zinc-blende gallium(III) arsenide (F-43m, No. 216), Ga-site Mn, charge -1, spin 5/2, about Td symmetry, nucleus: As with 4 Ga at 2.45 to 2.46 Å, 10.13 Å from the atom with the most spin, mean of 12 alike / DD-PBE0 on HSE06 geometries (remark: the isotropic part lacks core polarization) / isotropic hyperfine coupling to arsenic-75 1.19 MHz / b(⁷⁵As) (anisotropic hf term, A∥ = a + 2b) 0.10 MHz
Rh(111) (clean), band of the in-plane vibration of H bonded to three Rh (the lower in wavenumber of 2 such; 2 modes per cell) at the reacting site after the step H2 → H* + H* (H2 dissociates at a bond to H), cell covering 1.0 square nanometres / r²SCAN+rVV10 (remark: such values missed their lab check in r2SCAN+rVV10; the product may have lower forms) / ω_harm (lowest mode of the band) 736 cm⁻¹ / harmonic wavenumber of the highest mode in the band 751 cm⁻¹